Computed values

We ran rSCAN on LaB6 (space group Pm-3m) and found that its average DOS within approximately ±0.2 eV of the Fermi level is 0.117 states/eV per atom.

When monoclinic STeY (space group No. 8) is calculated with B1WC, the calculated E$_{g}$ (direct) is 1.959 eV.

We ran PET-MAD-S 1.6 (machine-learned potential) on cubic BaMoSe$_{3}$ (space group No. 221) and found that its compression modulus is 65 GPa.

When monoclinic Co$_{2}$O$_{8}$Ti$_{3}$ (space group No. 12) is calculated with PBEsol, the ΔH$_{f}$ is -2.32 eV atom⁻¹.

We ran PBEsol on rhombohedral Ba$_{3}$S$_{4}$Zn (space group No. 167) and found that its density is 4.493 g cm⁻³, its average nearest-neighbor distance is 2.706 angstrom, its unit-cell parameter a is 9.082 angstrom, its unit-cell parameter c is 18.80 angstrom and its mean first-shell distance at the S site is 2.864 angstrom.

We ran HSE06 on Mg2Hg3Te5 (space group I-4m2) and found that its calculated VBM–CBM gap is 1.05 eV.

When hexagonal AlRu$_{3}$SnY (space group No. 194) is calculated with HISS (remark: doubtful: it includes the strain energy of another functional's geometry), the energy relative to the P$\bar{6}$m2 ordering is 14.29 meV atom⁻¹.

We ran v2-sregTM on orthorhombic Fe$_{6}$TaTi$_{5}$ (space group No. 71) and found that its average DOS within approximately ±0.4 eV of the Fermi level is 0.639 states/eV per atom, its spin polarization near E$_{F}$ is 22.86 % and its max. atomic spin moment m$_{s}$ is 0.141 μ_B.

When Hf2TiCrN4 (space group Pmm2) is calculated with LDA (remark: doubtful: it includes the strain energy of another functional's geometry), the ΔH$_{f}$ is -1.78 eV atom⁻¹.

When tetragonal Sb$_{5}$TiY$_{4}$ (space group No. 87) is calculated with PBEsol, the ΔH$_{f}$ is -0.98 eV atom⁻¹.

We ran HSE06 on rhombohedral Co$_{4}$In$_{3}$Mn (space group No. 166) and found that its average DOS within approximately ±0.2 eV of the Fermi level is 0.518 states/eV per atom, its spin polarization near E$_{F}$ is -52.68 % and its max. atomic spin moment m$_{s}$ is 3.883 μ_B.

We ran r²SCAN on La3Ni2N6 (space group I4/mmm) (remark: not the ground state; doubtful) and found that its average DOS within approximately ±0.4 eV of the Fermi level is 0.869 states/eV per atom.

We ran HSE06 on rhombohedral Mg$_{2}$Pb$_{3}$Se$_{5}$ (space group No. 166) (+2% biaxial strain in the (11-20) plane, other dimensions held) and found that its calculated VBM–CBM gap is 0.80 eV.

When tetragonal BaCaCuGe$_{3}$Zn$_{4}$ (space group No. 115) (+3% biaxial strain in the (001) plane) is calculated with PET-OMat-S (machine-learned potential), the E(ε) − E(0) is 5.579 meV atom⁻¹ and the half-trace of the in-plane stress tensor (compression negative) is 1.345 GPa.

We ran PBE0 on In₂GaAlP₄ (space group R3m) and found that its calculated VBM–CBM gap is 2.38 eV. As measured, Al0.25Ga0.25In0.5P (alloy, F-43m) has a band gap of 2.25 eV (disordered alloy, at direct-indirect crossover composition).

We ran r2SCAN+D3(BJ)+SOC on tetragonal GeHf$_{2}$ (space group No. 140) (+1.5% uniaxial strain along [110]) and found that its cell volume per atom is 19.1 Å3/atom.

We ran HSE06 on Pb₂HfNbO₆ (space group P4/mmm) (remark: doubtful: it includes the strain energy of another functional's geometry) and found that its ΔH$_{f}$ is -2.21 eV atom⁻¹.

When Ir8Co (space group I4/mmm) is calculated with PET-OMat-S (machine-learned potential), the ΔH$_{f}$ is 0.01 eV atom⁻¹.

When triclinic AsP$_{2}$SbSn$_{2}$Zn$_{2}$ (space group No. 1) is calculated with HSE06, the calculated E$_{g}$ (direct) is 0.868 eV.

When rocksalt AsIn (space group No. 225) is calculated with LAK, the average DOS within approximately ±0.2 eV of the Fermi level is 0.568 states/eV per atom and the Fermi velocity averaged over the Fermi surface is 7.316 10⁵ m/s.

We ran r²SCAN on orthorhombic N$_{4}$Nb$_{2}$TaV (space group No. 25) and found that its unit-cell parameter a is 2.909 angstrom, its lattice constant b is 5.654 angstrom, its unit-cell parameter c is 5.020 angstrom, its density is 9.525 g cm⁻³, its average nearest-neighbor distance is 2.172 angstrom and its shortest V–neighbor distance in the first coordination shell is 2.151 angstrom.

When orthorhombic As$_{2}$In$_{5}$N$_{2}$P (space group No. 44) is calculated with PET-MAD-S 1.6 (machine-learned potential), the ΔH$_{f}$ is -0.14 eV atom⁻¹.

We ran MACE-MPA-0 (machine-learned potential) on tetragonal CoCuTi$_{2}$ (space group No. 123) and found that its minimum optical phonon frequency ω$_{min}$ at the Γ point (imaginary modes negative) is 57.83 cm-1.

We ran r²SCAN on orthorhombic CdHg$_{2}$MgSe$_{4}$ (space group No. 38) and found that its cell volume per atom is 28.6 Å3/atom.

We ran HSE06 on orthorhombic CuGe$_{2}$P$_{3}$ (space group No. 44) and found that its cell volume per atom is 19.2 Å3/atom.

We ran RPA@PBEsol on tetragonal CrNi (space group No. 123) (remark: doubtful: it includes the strain energy of another functional's geometry) and found that its ΔH$_{f}$ is 0.05 eV atom⁻¹.

We ran MEAM (force field) on tetragonal NiTi$_{7}$ (space group No. 139) (remark: doubtful: it relaxed to a cell whose proportions differ from the given one's by over 8%) and found that its cell volume per atom is 16.6 Å3/atom.

When AlSCl (space group R3m) (+1.6% uniaxial strain along [11-20]) is calculated with r2SCAN+D3(BJ), the calculated VBM–CBM gap is 3.98 eV.

When MgCu2SiS4 (space group Pmn21) (+0.75% biaxial strain in the (100) plane) is calculated with r²SCAN, the CBM effective mass is 0.26 m_0.

We ran PBEsol on tetragonal Hf$_{3}$Rh$_{4}$V (space group No. 139) and found that its density is 12.88 g cm⁻³, its average nearest-neighbor distance is 2.764 angstrom, its unit-cell parameter a is 6.094 angstrom, its unit-cell parameter c is 6.927 angstrom and its ⟨d⟩ from the Hf site to its 12 NNs is 2.859 angstrom.

We ran PBEsol on cubic AlCr$_{4}$W (space group No. 216) and found that its minimum optical phonon frequency ω$_{min}$ at the Γ point (imaginary modes negative) is 180.3 cm-1.

When orthorhombic MoTe$_{8}$W$_{3}$ (space group No. 44) (+1% biaxial strain in the (010) plane) is calculated with rev-vdW-DF2, the E(ε) − E(0) is 2.299 meV atom⁻¹ and the half-trace of the in-plane stress tensor (compression negative) is 1.478 GPa.